1. PtNi$_2$Cu$_3$Al$_6$ [P4mm], Co at the Ni position (CoNi) (site 1 of 2), 1 in 8: r2SCAN meta-GGA lattice constant a 2.907 Å, lattice constant c 18.13 Å, mean distance from the doped site to its 14 nearest neighbours 2.647 Å, change in volume per atom 0.117 %
2. Pt2Ag [I4/mmm], Au substituting for Pt, 1 in 18: HSE06 hybrid DFT substitution energy -0.12 eV
3. tetradymite-type Sb$_2$SeTe$_2$ [R-3m], Mo at the Sb position (MoSb), 1 in 14: PET-OMat-S (machine-learned potential) (remark: doubtful: it includes the strain energy of another functional's geometry) substitution energy 0.76 eV
4. LaFe$_5$Al$_7$ [C2]: HSE06 hybrid DFT density of states within about 0.4 eV of the Fermi level 0.283 states/eV per atom, spin polarisation near the Fermi level -22.04 %, largest spin moment on one atom 2.935 μB